TM predicts that Ag2BaMgNb2O8 (P-3, trigonal) (remark: doubtful) has a hole mass (harmonic mean over directions) of 3.341 m_e.

LDA gives BaRh3Zn2 (P6/mmm, hexagonal) a volume of 17.2 Å³ per atom.

BEEF-vdW gives Co2NiW (P4/mmm, tetragonal) (+2.4% [001] uniaxial strain, lateral dimensions fixed) a mean Fermi velocity of 2.195 10⁵ m/s, an energy relative to the unstrained cell of 7.408 meV/atom and a uniaxial stress, positive in tension of 8.501 GPa.

PET-OMat-S (machine-learned potential) predicts that FeNi4Pd3 (I4/mmm, tetragonal) has a shear modulus (Hill average) of 76.32 GPa, a Young's modulus (Hill average) of 199.7 GPa, an elastic constant C11 of 241.3 GPa, an elastic constant C12 of 140.6 GPa, an elastic constant C13 of 142.9 GPa and an elastic constant C33 of 225.9 GPa.

PBEsol predicts that GeHf2O8Si (I-4m2, tetragonal) has a bulk modulus of 225 GPa.

r2SCAN predicts that a sheet of HfSn2S6 (+2.4% biaxial strain in its plane) has a mean distance to the nearest neighbour of 2.578 Å, a height between the outermost atoms of 2.849 Å, a shortest distance from Sn to its first shell of neighbours of 2.585 Å and a longest distance from Sn to its first shell of neighbours of 2.617 Å.

MACE-MPA-0 (machine-learned potential) gives Nb2Co2GaBi (I-42d) an energy of formation of -0.12 eV per atom.

AM05 predicts that Cr4BC (I422) (+1.6% biaxial strain in the (001) plane) has a density of states within about 0.2 eV of the Fermi level of 0.870 states/eV per atom.

r2SCAN predicts that Cd2HgS4Zn (Cm, monoclinic) has a volume of 24.0 Å³ per atom.

MACE-MPA-0 (machine-learned potential) predicts that Cd3HgS2Se2 (R-3m, rhombohedral) has a volume of 22.5 Å³ per atom.

r2SCAN+D3(BJ) predicts that Br3I3Ti2 (Amm2, orthorhombic) has an energy of formation of -1.42 eV per atom.

r2SCAN+rVV10 predicts that Al4Rh2Ru (R3m, rhombohedral) has an energy of formation of -0.38 eV per atom.

PBEsol gives Rb2SnTe4Zn (I-42m, tetragonal) a theoretical band gap of 0.61 eV.

HSE06 predicts that Cr2MnSe6Sn (R3, rhombohedral) has a theoretical band gap of 0.60 eV.

r2SCAN+D3(BJ) predicts that C2Cl4N3P (Cmcm, orthorhombic) ((010) biaxial strain, ε = +0.75%) has an energy relative to the unstrained cell of 0.132 meV/atom and a mean in-plane stress, positive in tension of 0.139 GPa.

PBEsol predicts that CoFeTaTi (F-43m, cubic) has an elastic constant C12 of 165.0 GPa, an elastic constant C44 of 68.09 GPa, a largest spin moment on one atom of 1.004 μB, a magnetocrystalline anisotropy (positive for an easy axis) of 0.000 meV/atom, a magnetocrystalline anisotropy per volume (positive for an easy axis) of 0.000 MJ/m³ and an orbital moment of the most magnetic element of 0.057 μB.

r2SCAN predicts that Ga2TaPO8 (Cmmm) (at 6 GPa) has a lattice constant a of 6.187 Å, a lattice constant b of 6.313 Å, a lattice constant c of 5.812 Å, a density of 7.013 g/cm³, a mean distance to the nearest neighbour of 1.804 Å and a mean distance from the P site to its 6 nearest neighbours of 1.719 Å.

LDA predicts that TiMo8 (I4/mmm) has a theoretical band gap of 0.00 eV.

r2SCAN predicts that CoIr3Ni2Y6Zn3 (Imm2, orthorhombic) (uniaxially strained by -1.5% along [001]) has a density of states within about 0.4 eV of the Fermi level of 0.624 states/eV per atom.

HSE06+D3 gives C4H12Br4FeAs (F-43m, cubic) (P = 1 GPa) (remark: doubtful) a mean electron mass of 2.61 electron masses.

LDA gives Cs2CrF4 (I4/mmm) (remark: not the ground state) a theoretical band gap of 0.23 eV.

GW (G0W0 from r2SCAN) predicts that AsGa6Sb5 (C222, orthorhombic) has a theoretical smallest direct gap of 0.895 eV.

MACE-MPA-0+D3(BJ) (machine-learned potential) gives SrBi2HfO6 (R3) a shear modulus (Hill average) of 22.74 GPa, a Young's modulus (Hill average) of 63.53 GPa, an elastic constant C11 of 162.5 GPa, an elastic constant C12 of 133.8 GPa, an elastic constant C13 of 66.35 GPa and an elastic constant C33 of 115.7 GPa.

r2SCAN+rVV10 predicts that Al3As2In3Sb4 (P3m1, trigonal) (remark: doubtful: the gap is so narrow that the bands may be crossed or inverted) has a theoretical band gap of 0.10 eV.